First-principles data

[DFT (LDA)] Zn2Li2AsP in P-4m2, #115: ΔH_mix relative to LiZnP (F-43m) and LiZnAs (F-43m) = 4.432 meV per atom